Simulation summary

- LiLa2FeO6 [No. 148], -1.5% uniaxial strain along [0001]: DFT-HSE06 (remark: not the ground state) mean transverse strain 0.444 %
- TiMoN [I41md], +1% uniaxial strain along [110]: DFT-r2SCAN mean transverse strain -0.349 %
- SrFeBi2O6 [R3], +1% uniaxial strain along [0001]: DFT-r2SCAN mean transverse strain -0.260 %
- D8m Mo5Si3, -0.75% uniaxial strain along [110]: DFT-r2SCAN mean transverse strain 0.205 %
- Nb3TeI7 [No. 156], +0.8% uniaxial strain along [11-20]: r2SCAN+D3(BJ) mean transverse strain -0.172 %
- Zr3Pd5 [P4/mmm], +2.25% uniaxial strain along [110]: DFT-r2SCAN mean transverse strain -0.568 %
- Ca2Ir4InGe3 [No. 115], -1.2% uniaxial strain along [001]: DFT-r2SCAN mean transverse strain 0.499 %
- Ta5W4Mo [No. 123], +3% uniaxial strain along [110]: DFT-r2SCAN mean transverse strain -1.018 %
- GaBN2 [No. 115], +1% uniaxial strain along [110]: DFT-HSE06 mean transverse strain -0.308 %
- PbTe [No. 194], -2% uniaxial strain along [0001]: DFT-HSE06 mean transverse strain 0.798 %
- CoNiCl6 [No. 162], +1% uniaxial strain along [0001]: rev-vdW-DF2 mean transverse strain -0.112 %
- MgZnO2 [No. 156], -3% uniaxial strain along [11-20]: DFT-r2SCAN mean transverse strain 1.024 %
- 1T-NbS2 [P-3m1], +2.4% uniaxial strain along [1-100]: r2SCAN+D3(BJ) mean transverse strain -0.489 %
- RbVBr3 [No. 194], +1.5% uniaxial strain along [1-100]: DFT-r2SCAN mean transverse strain -0.287 %
- Pt3In [No. 139], +2.4% uniaxial strain along [110]: DFT-r2SCAN mean transverse strain -0.918 %
- SnB2VO6 [No. 148], -2.4% uniaxial strain along [0001]: DFT-HSE06 mean transverse strain 0.496 %
- rhombohedral Bi2Te3 [No. 166], +0.8% uniaxial strain along [0001]: HSE06+D3 mean transverse strain -0.173 %
- V6Ru7 [No. 166], -0.75% uniaxial strain along [0001]: DFT-r2SCAN mean transverse strain 0.279 %
- Nb5Te4 [No. 87], +3% uniaxial strain along [001]: DFT-r2SCAN mean transverse strain -0.718 %
- Sc2VAsO8 [No. 82], +1% uniaxial strain along [001]: DFT-HSE06 mean transverse strain -0.217 %
- Ga6TeSe2S3 [No. 156], +1.5% uniaxial strain along [1-100]: HSE06+D3 mean transverse strain -0.356 %
- Dy2CuGa [No. 123], -1.5% uniaxial strain along [001]: DFT-PBEsol (remark: not the ground state) mean transverse strain 0.561 %
- Sc3Sb2Te [P63/mmc], -1% uniaxial strain along [1-100]: DFT-r2SCAN mean transverse strain 0.285 %
- LuCo3CuC [No. 191], +1.6% uniaxial strain along [0001]: DFT-r2SCAN mean transverse strain -0.404 %
- Sr2SnO4 [No. 138], -0.5% uniaxial strain along [001]: DFT-HSE06 mean transverse strain 0.178 %
- Ti5TaSb2 [No. 115], -1% uniaxial strain along [001]: DFT-r2SCAN mean transverse strain 0.275 %
- V5MnSi2 [No. 115], -0.75% uniaxial strain along [001]: DFT-r2SCAN mean transverse strain 0.162 %
- BaAg2As2 [I4/mmm], +1.6% uniaxial strain along [001]: DFT-r2SCAN mean transverse strain -0.597 %
- MgHg5SeTe5 [No. 156], -1.5% uniaxial strain along [1-100]: DFT-r2SCAN mean transverse strain 0.538 %
- ScPdSn [P-62m], +1% uniaxial strain along [0001]: DFT-r2SCAN mean transverse strain -0.335 %
- chalcopyrite AgInSe2 [I-42d], +2.4% uniaxial strain along [001]: DFT-HSE06 mean transverse strain -0.999 %
- LaCr2Si2 [No. 139], +0.8% uniaxial strain along [110]: DFT-PBEsol mean transverse strain -0.193 %